Simulation summary

With HSE03, we obtain for C_B in a sheet of BSe (1 of 32 replaced) a conduction band minimum below the vacuum level of 3.13 eV.

Calculations on the (100) surface of MgZnO2 (space group Pna21) (14.1 Å film) with PBEsol yield a conduction band minimum below the vacuum level of 3.74 eV.

With r²SCAN+D4, we obtain for an orthorhombic In2GaAl2As5(0 1 0) slab (space group Imm2) (4.1 Å thick layer) a conduction band minimum below the vacuum level of 3.66 eV.

Calculations on an arsenopyrite-type FeAsTe(0 1 0) slab (9.1 Å thick layer) with HSE06 yield a conduction band minimum below the vacuum level of 4.76 eV.

With PBEsol, we obtain for a trigonal MgBeZn2Te4(11-20) slab (space group P3m1) (10.6 Å thick layer) a conduction band minimum below the vacuum level of 3.24 eV.

Calculations on an orthorhombic AuAsTe(0 1 0) slab (space group Pnma) (9.0 Å thick layer) with PBEsol yield a conduction band minimum below the vacuum level of 4.67 eV.

Calculations on an orthorhombic V2TiO5(0 0 1) slab (space group Cmcm) (4.9 Å thick layer) with HSE06 yield a conduction band minimum below the vacuum level of 2.72 eV.

With r2SCAN, we obtain for a monoclinic ordered PbSe0.75Te0.25(1 0 0) slab (space group P21/m) (10.1 Å thick layer) (remark: doubtful: the cells may differ in a second way, such as a distortion that only some of them made, so their differences needn't come from the stated change) a conduction band minimum below the vacuum level of 3.41 eV.

With HSE06, we obtain for the (100) surface of KCd2F5 (space group Immm) (3.5 Å film) a conduction band minimum below the vacuum level of 2.67 eV.

Calculations on a trigonal SrMg2P2O8(10-11) slab (space group P-3) (11.8 Å thick layer) with r²SCAN+rVV10 yield a conduction band minimum below the vacuum level of 1.83 eV.

With mBEEF, we obtain for a trigonal Sr3P2(10-10) slab (space group P-3m1) (13.2 Å thick layer) a conduction band minimum below the vacuum level of 3.40 eV.

With PBEsol, we obtain for a (11-20) film of Rb2YScS4 (about 8 Å thick) a conduction band minimum below the vacuum level of 2.32 eV.

Calculations on a monoclinic Ag2HgGeS3Se(0 1 0) slab (space group Cm) (11.9 Å thick layer) with PBEsol yield a conduction band minimum below the vacuum level of 5.08 eV.

With r2SCAN, we obtain for the (11-20) surface of SrHOBr (space group P63mc) (10.4 Å film) a conduction band minimum below the vacuum level of 1.37 eV.

Calculations on a monoclinic YbH2O2Cl(0 1 0) slab (space group P21/m) (3.5 Å thick layer) with SOGGA (remark: 4f levels left out) yield a conduction band minimum below the vacuum level of 2.00 eV.

Calculations on a monoclinic In3AsS3(0 1 0) slab (space group Cm) (4.0 Å thick layer) with HSE03 (remark: doubtful) yield a conduction band minimum below the vacuum level of 4.13 eV.

Calculations on a sheet of GeI2 (space group P-3m1) (2 layers) with TASK yield a conduction band minimum below the vacuum level of 3.04 eV.

Calculations on Te_S (site 2 of 2) in a sheet of ZrS2I2 (1 of 12 replaced) with r2SCAN yield a conduction band minimum below the vacuum level of 4.59 eV.

Calculations on a tetragonal In2GaAlTe4(1 0 0) slab (space group I-42m) (16.6 Å thick layer) with N12 (remark: doubtful: the cells may differ in a second way, such as a distortion that only some of them made, so their differences needn't come from the stated change) yield a conduction band minimum below the vacuum level of 4.48 eV.

Calculations on a monoclinic InGaBP3(0 1 0) slab (space group Cm) (7.3 Å thick layer) with r2SCAN yield a conduction band minimum below the vacuum level of 4.46 eV.

Calculations on an orthorhombic Li9BiSb2(0 0 1) slab (space group Immm) (13.9 Å thick layer) with PBEsol yield a conduction band minimum below the vacuum level of 2.92 eV.

Calculations on a monoclinic Ga2Si2O7(0 1 0) slab (space group P21/c) (4.7 Å thick layer) with PBEsol yield a conduction band minimum below the vacuum level of 5.03 eV.

Calculations on a tetragonal K2CdGeSe4(0 0 1) slab (space group I-42m) (13.6 Å thick layer) with PBEsol yield a conduction band minimum below the vacuum level of 5.34 eV.

With r2SCAN, we obtain for a sheet of LuScS2Br2 (remark: doubtful) a conduction band minimum below the vacuum level of 4.44 eV.